Relaxed structures from a DFT study of Ti(OiPr)4 adsorbed on bare rutile TiO2(110)

They can include metastable forms and reference structures, such as a clean host or a free molecule. Learned potentials proposed many of the starting structures, and made any amorphous part.

A slab (C12H44O108Ti49), relaxed in r2SCAN+rVV10 with the first 72 atoms held:
213
Lattice="13.4659 0 0 -6.2412 11.3637 0 0 0 34" pbc="T T F"
H 0.753 0.41 5
H 3.339 1.83 5
H 5.926 3.251 5
H 8.512 4.671 5
H -2.368 6.092 5
H 0.219 7.512 5
H 2.805 8.933 5
H 5.391 10.353 5
H 6.344 0.696 5.433
O 2.668 1.247 5.391
H 8.93 2.116 5.433
O 5.254 2.667 5.391
H 11.517 3.537 5.433
O 7.84 4.088 5.391
H 0.637 4.957 5.433
O 10.427 5.508 5.391
H 3.224 6.378 5.433
O -0.453 6.929 5.391
H 5.81 7.798 5.433
O 2.134 8.349 5.391
H 8.396 9.219 5.433
O 4.72 9.77 5.391
H -2.483 10.639 5.433
O 7.306 11.19 5.391
O 6.733 0 6.001
O 9.319 1.421 6.001
O -1.56 2.841 6.001
O 1.026 4.261 6.001
O 3.612 5.682 6.001
O 6.199 7.102 6.001
O -4.681 8.523 6.001
O -2.095 9.943 6.001
Ti 0 0 7.27
O 11.562 0.402 7.27
Ti 8.026 0.71 7.27
O 4.49 1.019 7.27
Ti 2.586 1.421 7.27
O 0.682 1.822 7.27
Ti 10.612 2.131 7.27
O 7.077 2.439 7.27
Ti 5.173 2.841 7.27
O 3.269 3.243 7.27
Ti -0.267 3.551 7.27
O 9.663 3.86 7.27
Ti 7.759 4.261 7.27
O 5.855 4.663 7.27
Ti 2.319 4.972 7.27
O -1.217 5.28 7.27
Ti -3.121 5.682 7.27
O 8.441 6.084 7.27
Ti 4.905 6.392 7.27
O 1.37 6.7 7.27
Ti -0.534 7.102 7.27
O -2.438 7.504 7.27
Ti 7.492 7.813 7.27
O 3.956 8.121 7.27
Ti 2.052 8.523 7.27
O 0.148 8.925 7.27
Ti -3.388 9.233 7.27
O 6.542 9.541 7.27
Ti 4.638 9.943 7.27
O 2.735 10.345 7.27
Ti -0.801 10.653 7.27
O -4.337 10.962 7.27
O 6.733 0 8.538
O 9.319 1.421 8.538
O -1.56 2.841 8.538
O 1.026 4.261 8.538
O 3.612 5.682 8.538
O 6.199 7.102 8.538
O -4.681 8.523 8.538
O -2.095 9.943 8.538
O 2.587 1.403 9.305
O 5.192 2.83 9.283
O 7.79 4.258 9.294
O -3.105 5.673 9.311
O -0.526 7.088 9.299
O 2.072 8.511 9.293
O 4.665 9.935 9.313
O -6.224 11.353 9.321
Ti 3.896 2.113 10.431
Ti 6.523 3.56 10.408
Ti 0.729 7.801 10.415
Ti 3.38 9.201 10.446
O 4.842 0.412 10.546
Ti 1.275 0.703 10.523
O 11.242 0.996 10.538
O 7.428 1.823 10.547
O 2.944 3.836 10.544
O -0.863 4.662 10.546
O 5.531 5.255 10.545
O 1.716 6.084 10.546
O -0.167 9.521 10.545
Ti 5.98 10.651 10.525
O 2.416 10.938 10.535
Ti 9.335 1.395 10.577
O 0.369 2.419 10.555
O 10.002 3.232 10.555
Ti 1.031 4.277 10.597
Ti 9.138 4.996 10.577
Ti -1.888 6.362 10.575
O 8.11 6.681 10.557
O 4.291 7.506 10.556
O -2.752 8.112 10.553
O 6.879 8.929 10.56
O -3.992 10.355 10.563
Ti -1.552 2.837 10.671
Ti 3.624 5.661 10.684
Ti 6.22 7.078 10.664
Ti -4.672 8.52 10.66
Ti -2.091 9.944 10.659
Ti 0.512 11.351 10.678
O 2.626 1.415 11.822
O 5.183 2.833 11.814
O 7.754 4.236 11.818
O -3.102 5.676 11.839
O -0.494 7.088 11.831
O 2.069 8.518 11.837
O 4.639 9.943 11.85
O 7.226 11.358 11.887
O 9.352 1.38 12.505
O -1.554 2.837 12.523
O 1.018 4.276 12.52
O 3.613 5.668 12.542
O 6.186 7.097 12.526
O -4.671 8.521 12.511
O -2.064 9.942 12.523
O 0.516 11.352 12.536
Ti 2.601 1.428 13.61
Ti 5.19 2.832 13.592
Ti 7.776 4.257 13.608
Ti -0.516 7.083 13.619
Ti 2.063 8.515 13.617
Ti 4.648 9.94 13.639
O 0.744 1.823 13.837
Ti 10.507 2.096 13.83
Ti -6.201 11.341 13.817
O 4.49 1.052 13.943
O 7.055 2.462 13.934
O 3.308 3.196 13.948
Ti -0.167 3.609 13.864
O 9.642 3.855 13.886
O 5.885 4.613 13.936
O 8.43 6.024 13.87
O -2.353 7.486 13.913
O -4.33 10.991 13.91
O 11.568 0.351 14.01
Ti 7.985 0.684 13.994
Ti 2.378 4.99 14.009
O -1.19 5.304 13.985
Ti 4.942 6.397 14.01
O 1.377 6.734 13.976
Ti 7.512 7.792 13.959
O 3.95 8.159 13.977
O 0.185 8.869 13.959
Ti -3.351 9.191 13.95
O 6.527 9.562 13.951
O 2.767 10.296 13.981
Ti -0.812 10.635 14.007
Ti -3.117 5.676 14.152
O 9.309 1.463 15.025
O 1.045 4.217 15.049
O -4.642 8.469 15.037
O 11.943 2.739 15.128
O 3.641 5.671 15.096
O 6.235 7.088 15.078
O -2.105 9.939 15.071
O 0.497 11.347 15.092
O 10.165 5.684 15.912
O 0.093 0.279 15.953
H 2.877 0.741 15.978
H 7.443 4.782 15.968
H -4.785 10.161 16.305
Ti 12.342 1.633 16.546
H 8.72 3.628 16.508
H 3.33 11.049 16.453
C 8.187 4.553 16.739
H 8.632 6.662 16.811
C -5.098 11.078 16.802
C 2.316 0.669 16.913
C 9.161 5.709 16.924
H -0.641 5.092 17.031
H 1.995 1.659 17.232
H 1.408 3.682 17.324
O 11.005 0.809 17.37
C 3.658 11.281 17.47
H 3.034 0.283 17.639
H 4.855 9.48 17.573
H 8.493 1.529 17.654
H 7.609 4.398 17.652
O -0.277 2.609 17.763
C -0.125 5.003 17.988
H 6.951 10.034 18.046
C 0.614 3.683 18.077
H 0.586 5.827 18.076
C 8.77 0.623 18.193
C 4.099 10.004 18.161
C -5.673 10.715 18.158
H 1.652 11.338 18.24
C 9.844 5.656 18.277
H 3.243 9.337 18.279
H 10.334 4.69 18.416
H -2.874 6.444 18.356
H 0.241 0.235 18.711
H -4.903 10.211 18.746
H -0.856 5.085 18.794
H 9.106 5.791 19.069
H 4.509 10.222 19.15
H 9.074 0.887 19.208
H 1.722 2.477 19.492
C 1.191 3.43 19.457
H 1.892 4.224 19.719
H 0.392 3.409 20.2

A slab (C12H44O108Ti49), relaxed in r2SCAN+rVV10 with the first 72 atoms held:
213
Lattice="13.4659 0 0 -6.2412 11.3637 0 0 0 34" pbc="T T F"
H 0.753 0.41 5
H 3.339 1.83 5
H 5.926 3.251 5
H 8.512 4.671 5
H -2.368 6.092 5
H 0.219 7.512 5
H 2.805 8.933 5
H 5.391 10.353 5
H 6.344 0.696 5.433
O 2.668 1.247 5.391
H 8.93 2.116 5.433
O 5.254 2.667 5.391
H 11.517 3.537 5.433
O 7.84 4.088 5.391
H 0.637 4.957 5.433
O 10.427 5.508 5.391
H 3.224 6.378 5.433
O -0.453 6.929 5.391
H 5.81 7.798 5.433
O 2.134 8.349 5.391
H 8.396 9.219 5.433
O 4.72 9.77 5.391
H -2.483 10.639 5.433
O 7.306 11.19 5.391
O 6.733 0 6.001
O 9.319 1.421 6.001
O -1.56 2.841 6.001
O 1.026 4.261 6.001
O 3.612 5.682 6.001
O 6.199 7.102 6.001
O -4.681 8.523 6.001
O -2.095 9.943 6.001
Ti 0 0 7.27
O 11.562 0.402 7.27
Ti 8.026 0.71 7.27
O 4.49 1.019 7.27
Ti 2.586 1.421 7.27
O 0.682 1.822 7.27
Ti 10.612 2.131 7.27
O 7.077 2.439 7.27
Ti 5.173 2.841 7.27
O 3.269 3.243 7.27
Ti -0.267 3.551 7.27
O 9.663 3.86 7.27
Ti 7.759 4.261 7.27
O 5.855 4.663 7.27
Ti 2.319 4.972 7.27
O -1.217 5.28 7.27
Ti -3.121 5.682 7.27
O 8.441 6.084 7.27
Ti 4.905 6.392 7.27
O 1.37 6.7 7.27
Ti -0.534 7.102 7.27
O -2.438 7.504 7.27
Ti 7.492 7.813 7.27
O 3.956 8.121 7.27
Ti 2.052 8.523 7.27
O 0.148 8.925 7.27
Ti -3.388 9.233 7.27
O 6.542 9.541 7.27
Ti 4.638 9.943 7.27
O 2.735 10.345 7.27
Ti -0.801 10.653 7.27
O -4.337 10.962 7.27
O 6.733 0 8.538
O 9.319 1.421 8.538
O -1.56 2.841 8.538
O 1.026 4.261 8.538
O 3.612 5.682 8.538
O 6.199 7.102 8.538
O -4.681 8.523 8.538
O -2.095 9.943 8.538
O 2.609 1.404 9.286
O 5.207 2.831 9.308
O 7.779 4.244 9.322
O 10.353 5.658 9.312
O -0.516 7.084 9.289
O 2.084 8.51 9.296
O 4.662 9.924 9.311
O 7.234 11.338 9.295
Ti 1.29 0.653 10.41
Ti 3.898 2.131 10.436
Ti -1.815 6.378 10.443
Ti 0.822 7.804 10.411
O 11.25 1.004 10.538
O 0.362 2.417 10.53
Ti 6.52 3.541 10.527
O 2.944 3.828 10.536
Ti 9.056 4.92 10.528
O 5.535 5.247 10.546
O 8.131 6.673 10.545
O -2.744 8.096 10.539
O -0.171 9.519 10.53
O 2.406 10.938 10.534
O 4.84 0.404 10.557
O 7.418 1.819 10.564
Ti -1.527 2.811 10.578
O 10.012 3.244 10.559
O -0.873 4.663 10.552
O 1.712 6.081 10.559
O 4.299 7.491 10.57
O 6.903 8.92 10.573
Ti 3.439 9.243 10.572
O -3.985 10.345 10.559
Ti 5.898 10.583 10.573
Ti 0.505 11.336 10.588
Ti 9.342 1.389 10.673
Ti 1.037 4.246 10.682
Ti 3.632 5.666 10.662
Ti 6.225 7.069 10.66
Ti -4.66 8.491 10.662
Ti -2.075 9.93 10.683
O 0.033 0.018 11.817
O 2.604 1.416 11.823
O 5.165 2.835 11.834
O -3.099 5.684 11.845
O -0.525 7.092 11.831
O 2.037 8.517 11.821
O 4.652 9.933 11.839
O 7.777 4.25 11.89
O 9.345 1.387 12.52
O -1.539 2.825 12.507
O 1.039 4.234 12.539
O 3.623 5.638 12.526
O 6.229 7.054 12.512
O -4.63 8.487 12.525
O -2.063 9.922 12.542
O 0.52 11.323 12.514
Ti 2.603 1.403 13.603
Ti 5.191 2.815 13.621
Ti -3.102 5.664 13.633
Ti -0.516 7.084 13.611
Ti 2.066 8.508 13.608
Ti -6.226 11.348 13.606
Ti 7.957 0.604 13.849
Ti 10.756 2.138 13.829
Ti 7.775 4.235 13.829
O 6.594 9.577 13.846
O 11.618 0.378 13.892
O 7.052 2.408 13.867
O 9.704 3.871 13.921
O 1.362 6.721 13.945
O 3.901 8.104 13.886
O 2.738 10.285 13.946
O -4.335 10.985 13.935
O 4.488 1.038 13.954
O 0.739 1.772 13.958
O 3.309 3.18 13.972
Ti -0.197 3.554 14.002
O 5.888 4.599 13.967
Ti 2.362 4.962 14.011
O -1.221 5.299 13.965
O 8.489 6.027 13.983
Ti 4.909 6.393 13.957
O -2.397 7.442 13.98
Ti 7.505 7.809 13.954
O 0.173 8.858 13.973
Ti -3.391 9.201 14.011
Ti -0.828 10.604 14.007
Ti 4.668 9.908 14.118
O -1.535 2.795 15.034
O 6.175 7.166 15.034
O 0.516 11.353 15.045
O 9.312 1.461 15.118
O 1.051 4.255 15.096
O 3.645 5.671 15.074
O 8.778 8.512 15.076
O -2.092 9.928 15.097
O 4.794 9.904 15.876
O 7.848 3.969 15.962
H 7.487 10.522 16.099
H 6.821 5.709 16.261
H 12.646 0.576 16.39
H 5.183 3.856 16.399
Ti 8.835 2.451 16.576
H -1.568 4.878 16.683
C 7.064 4.827 16.85
C 6.764 10.982 16.779
C 5.594 10.042 17.037
H 5.433 0.474 17.114
C 5.787 4.13 17.267
H 5.973 9.039 17.271
O 10.265 2.982 17.457
O 7.79 1.492 17.629
H -1.216 2.607 17.587
H 8.837 5.728 17.682
H 1.402 10.831 17.654
H 7.3 11.176 17.711
C -1.573 4.709 17.76
H 10.567 0.173 17.92
H 6 3.237 17.856
H 5.18 4.814 17.864
C 7.918 5.252 18.028
C 5.75 0.344 18.148
C 11.515 3.27 18.058
H -0.571 4.918 18.139
C 7.265 0.318 18.235
H -2.277 5.395 18.235
C 4.699 10.537 18.159
H 3.847 9.869 18.289
H -0.9 10.764 18.512
H 7.365 5.974 18.631
H 8.179 4.404 18.668
H 5.347 1.154 18.759
H 5.254 10.586 19.098
C 11.425 2.979 19.545
C 7.763 0.242 19.668
H 8.852 0.257 19.705
H 11.134 1.943 19.72
H -1.076 3.155 20.023
H 10.683 3.631 20.012
H 1.17 10.687 20.141
H 7.384 1.092 20.239

A slab (C12H44O108Ti49), relaxed in r2SCAN+rVV10 with the first 72 atoms held:
213
Lattice="13.4659 0 0 -6.2412 11.3637 0 0 0 34" pbc="T T F"
H 0.753 0.41 5
H 3.339 1.83 5
H 5.926 3.251 5
H 8.512 4.671 5
H -2.368 6.092 5
H 0.219 7.512 5
H 2.805 8.933 5
H 5.391 10.353 5
H 6.344 0.696 5.433
O 2.668 1.247 5.391
H 8.93 2.116 5.433
O 5.254 2.667 5.391
H 11.517 3.537 5.433
O 7.84 4.088 5.391
H 0.637 4.957 5.433
O 10.427 5.508 5.391
H 3.224 6.378 5.433
O -0.453 6.929 5.391
H 5.81 7.798 5.433
O 2.134 8.349 5.391
H 8.396 9.219 5.433
O 4.72 9.77 5.391
H -2.483 10.639 5.433
O 7.306 11.19 5.391
O 6.733 0 6.001
O 9.319 1.421 6.001
O -1.56 2.841 6.001
O 1.026 4.261 6.001
O 3.612 5.682 6.001
O 6.199 7.102 6.001
O -4.681 8.523 6.001
O -2.095 9.943 6.001
Ti 0 0 7.27
O 11.562 0.402 7.27
Ti 8.026 0.71 7.27
O 4.49 1.019 7.27
Ti 2.586 1.421 7.27
O 0.682 1.822 7.27
Ti 10.612 2.131 7.27
O 7.077 2.439 7.27
Ti 5.173 2.841 7.27
O 3.269 3.243 7.27
Ti -0.267 3.551 7.27
O 9.663 3.86 7.27
Ti 7.759 4.261 7.27
O 5.855 4.663 7.27
Ti 2.319 4.972 7.27
O -1.217 5.28 7.27
Ti -3.121 5.682 7.27
O 8.441 6.084 7.27
Ti 4.905 6.392 7.27
O 1.37 6.7 7.27
Ti -0.534 7.102 7.27
O -2.438 7.504 7.27
Ti 7.492 7.813 7.27
O 3.956 8.121 7.27
Ti 2.052 8.523 7.27
O 0.148 8.925 7.27
Ti -3.388 9.233 7.27
O 6.542 9.541 7.27
Ti 4.638 9.943 7.27
O 2.735 10.345 7.27
Ti -0.801 10.653 7.27
O -4.337 10.962 7.27
O 6.733 0 8.538
O 9.319 1.421 8.538
O -1.56 2.841 8.538
O 1.026 4.261 8.538
O 3.612 5.682 8.538
O 6.199 7.102 8.538
O -4.681 8.523 8.538
O -2.095 9.943 8.538
O 2.6 1.409 9.291
O 5.2 2.839 9.297
O 7.775 4.256 9.311
O 10.348 5.666 9.295
O -0.519 7.093 9.284
O 2.082 8.524 9.305
O 4.654 9.934 9.322
O 7.231 11.348 9.314
Ti 1.32 0.674 10.448
Ti 3.927 2.153 10.411
Ti -1.849 6.361 10.41
Ti 0.788 7.788 10.434
O 4.836 0.403 10.54
O 11.245 0.998 10.546
O 7.418 1.817 10.545
O 0.363 2.416 10.543
O 2.946 3.836 10.546
O -0.873 4.662 10.543
O 1.705 6.087 10.543
O -2.754 8.103 10.549
Ti 3.381 9.25 10.521
O -0.168 9.524 10.545
Ti 5.925 10.629 10.525
Ti 6.731 0.002 10.586
Ti -1.541 2.829 10.582
O 10.02 3.245 10.551
Ti 6.545 3.59 10.575
Ti 9.001 4.928 10.577
O 5.523 5.263 10.557
O 8.126 6.693 10.562
O 4.294 7.511 10.56
O 6.888 8.935 10.558
O -3.987 10.357 10.552
O 2.41 10.937 10.555
Ti 9.328 1.419 10.672
Ti 1.039 4.24 10.676
Ti 3.627 5.678 10.661
Ti 6.206 7.103 10.663
Ti -4.665 8.504 10.667
Ti -2.07 9.926 10.684
O 2.603 1.408 11.83
O 5.176 2.811 11.827
O 7.771 4.252 11.84
O -3.081 5.681 11.82
O -0.517 7.097 11.818
O 2.052 8.495 11.825
O 4.655 9.943 11.889
O -6.22 11.357 11.851
O 6.729 0.02 12.512
O 9.327 1.425 12.521
O -1.545 2.821 12.508
O 1.033 4.257 12.533
O 3.606 5.671 12.524
O 6.203 7.11 12.515
O -4.663 8.546 12.53
O -2.076 9.945 12.543
Ti 0.012 0.001 13.641
Ti 2.601 1.416 13.61
Ti 5.187 2.834 13.614
Ti -3.113 5.675 13.611
Ti -0.524 7.095 13.597
Ti 2.054 8.525 13.612
Ti 7.923 0.676 13.84
Ti 10.715 2.211 13.845
Ti 4.642 9.929 13.811
O 2.71 10.309 13.841
O 0.72 1.788 13.934
O 9.694 3.887 13.895
O 5.836 4.597 13.91
O -1.213 5.322 13.944
O 8.51 6.074 13.871
O -2.4 7.463 13.94
O 3.938 8.148 13.931
O 0.179 8.878 13.949
O 11.608 0.388 13.959
O 4.473 1.046 13.974
O 7.048 2.442 13.971
O 3.303 3.193 13.952
Ti -0.211 3.583 13.988
Ti 2.352 4.983 14.007
Ti 4.93 6.36 13.957
O 1.354 6.733 13.956
Ti 7.509 7.799 13.965
Ti -3.399 9.216 14.014
O 6.537 9.581 13.975
Ti -0.837 10.627 14.007
O -4.352 11.003 13.984
Ti 7.772 4.268 14.148
O -1.557 2.856 15.034
O 6.237 7.048 15.044
O 0.53 11.337 15.04
O 9.372 1.356 15.119
O 1.05 4.253 15.09
O 3.634 5.693 15.072
O 8.79 8.497 15.082
O -2.089 9.926 15.099
O 7.859 4.406 15.908
H 10.063 6.19 15.994
O 4.348 10.083 15.98
H 2.627 7.889 16.053
H 0.197 1.455 16.268
H 5.035 8.192 16.35
H 10.396 4.499 16.533
Ti 9.926 0.402 16.583
C 9.881 5.434 16.767
C 4.377 8.905 16.847
H 7.123 11.156 16.843
H 7.858 6.164 16.917
H 6.625 1.694 16.994
C 8.388 5.204 16.961
C 2.988 8.312 16.992
C 0.121 0.818 17.149
H 2.282 9.054 17.363
H 0.534 10.584 17.358
O 11.234 1.205 17.46
H -0.735 3.412 17.46
O 8.575 0.112 17.691
H 1.089 0.814 17.657
H -3.149 5.847 17.678
H 3.02 7.475 17.692
C 6.473 1.244 17.975
H 5.403 1.076 18.118
C 12.505 1.364 18.067
H 5.975 9.703 18.064
C 0.973 11.289 18.073
C 4.98 9.276 18.19
H 8.623 3.552 18.322
C 8.092 4.506 18.274
C -0.751 2.834 18.385
H 7.023 4.316 18.368
H 6.824 1.934 18.743
H 4.35 9.988 18.731
H 5.072 8.377 18.802
H 0.201 2.973 18.902
H 12.484 0.784 19
H -1.553 3.204 19.025
H 8.414 5.127 19.111
H 1.484 9.761 19.518
C 0.943 10.707 19.474
H -0.089 10.529 19.782
H 7.643 0.039 20.18

The free adsorbate (C12H28O4Ti), relaxed in r2SCAN+rVV10:
45
C12H28O4Ti
Ti 0.09 -0.186 -0.825
C -0.481 -0.82 2.71
C 0.898 -0.846 2.074
C 1.736 -2.016 2.559
O 0.779 -0.925 0.668
H -1.066 0.011 2.312
H -1.008 -1.753 2.495
H -0.406 -0.708 3.794
H 1.419 0.092 2.319
H 1.237 -2.956 2.316
H 2.714 -2.013 2.077
H 1.88 -1.967 3.64
C -2.583 2.815 -0.864
C -1.144 2.618 -0.421
C -0.85 3.291 0.909
O -0.882 1.236 -0.305
H -2.762 2.312 -1.815
H -3.263 2.398 -0.118
H -2.808 3.877 -0.985
H -0.473 3.031 -1.189
H 0.185 3.115 1.205
H -1.014 4.368 0.841
H -1.506 2.888 1.683
C -3.124 -1.52 -0.712
C -2.041 -2.232 -1.508
C -1.565 -3.502 -0.821
O -0.943 -1.37 -1.726
H -4.004 -2.155 -0.602
H -2.754 -1.266 0.285
H -3.419 -0.595 -1.21
H -2.439 -2.489 -2.499
H -1.148 -3.26 0.159
H -0.787 -3.986 -1.413
H -2.39 -4.204 -0.687
C 3.678 -0.324 -1.54
C 2.743 0.847 -1.791
C 2.826 1.894 -0.69
O 1.414 0.377 -1.92
H 4.715 0.013 -1.489
H 3.588 -1.059 -2.34
H 3.419 -0.807 -0.595
H 3.002 1.316 -2.749
H 3.834 2.309 -0.621
H 2.128 2.71 -0.882
H 2.576 1.441 0.274
